DFT results

Ti2FeIr2PdZnGa (I212121) (+2.4% uniaxial strain along [100], other dimensions held) was studied in PBEsol, where its total magnetic moment per atom equals 0.04 μB per atom.

CoAu7Si2 (I4/mmm) (on the lattice of CoPt7Si2) was studied in LDA, where its total magnetic moment per atom equals 0.16 μB per atom.